When Hf3TiAl2C2 (P3m1, trigonal) is calculated with PBEsol (remark: without LO-TO splitting), the highest optical phonon frequency at Γ is 628 cm^-1.

When AlS (P63/mmc) (at 1.5 GPa) is calculated with HSE06+D3, the theoretical lowest direct band-gap energy E_dir is 3.163 eV.

When In2AlGaP3As (Cm, monoclinic) (biaxially strained by -1% in the (010) plane) is calculated with rVV10, the theoretical lowest direct band-gap energy E_dir is 0.930 eV.

When RaPH (R3m, rhombohedral) is calculated with PBEsol (remark: doubtful), the static dielectric constant κ is 16.

When HfTi2S4Se2 (P-3m1, trigonal) is calculated with HISS, the theoretical energy band gap is 0.8 eV.

When beryllia (Pm-3n, cubic) (external pressure of 10 GPa) is calculated with r2SCAN (remark: without LO-TO splitting), the highest optical phonon frequency at Γ is 1090 cm^-1. In experiments on BeO (bromellite, P63mc) at ambient pressure, the highest zone-centre phonon is 1097 cm⁻¹ (Raman).

We ran r2SCAN on AlB2P2As (Imm2, orthorhombic) and found that its formation energy is -0.2 eV atom⁻¹.

We ran PBEsol on SnGe9 (R3m, rhombohedral) and found that its near-Fermi-level density of states (DOS, window half-width ≈ 0.2 eV) is 0.047 states/eV per atom.

When ScRhPt2 (P4/mmm) (+1% uniaxial strain along [100]) is calculated with PBEsol, the frequency of the lowest Γ-point optical mode (negative values denote imaginary frequencies) is 121.8 cm^-1.

When Rb2K2BeAsP (R3m, rhombohedral) is calculated with r2SCAN+D4, the atomic volume is 35 Å3/atom.

We ran HSE06 on Sc3AlO (P63/mmc, hexagonal) and found that its theoretical energy band gap is 0.0 eV.

When MgZnGeSe3S (P1, triclinic) is calculated with PBEsol, the relative permittivity εr (electronic contribution, averaged over directions) is 7.123 and the n_avg (long-wavelength limit, mean over directions) is 2.669.

We ran PBEsol on Ba2GeS4 (P21/m, monoclinic) and found that its frequency of the lowest Γ-point optical mode (negative values denote imaginary frequencies) is 50.39 cm^-1.

When Sb4AlP4As (I-4m2, tetragonal) (at the lattice parameters of In4AlP4As) is calculated with HSE06, the frequency of the lowest Γ-point optical mode (negative values denote imaginary frequencies) is -100.9 cm^-1.

When magnesium indium selenide (I-42m, tetragonal) (biaxially strained by -0.8% in the (110) plane) is calculated with r2SCAN, the atomic volume is 28 Å3/atom.

We ran MACE-MPA-0 (machine-learned potential) on NaHfZrN3 (C2/m) and found that its speed of sound (shear waves, polycrystal) is 3.167 km s⁻¹ and its Debye temperature (elastic) is 445.7 K.